Computed values

According to r2SCAN+rVV10, tetragonal (P42/nmc) ZrO2 with Sr on 6.25% of the cation sites and compensating vacancies on 3.12% of the O sites, with the dopants filling adjacent cation planes in turn, normal to the polar phase's b axis (stress-free, Zr30Sr2O62 cell) has a Bader charge of Sr (average) of 1.60 e, a Bader charge of Zr (average) of 2.69 e and a Bader charge of O (average) of -1.35 e.